Simulation summary

When Ag8 Ge4 O1 S7 Se4 (P1, #1) is calculated with r2SCANh, the formation energy is -0.3 eV atom⁻¹. When L10 CrPt is calculated with r2SCAN meta-GGA, the formation energy is -0.5 eV atom⁻¹. We ran r2SCAN meta-GGA on La5Ru3Al2 (I213) (no spin) and found that its formation energy is -0.5 eV atom⁻¹. When Lu2Pt (Pnma) is calculated with r2SCAN+rVV10, the formation energy is -1.0 eV atom⁻¹.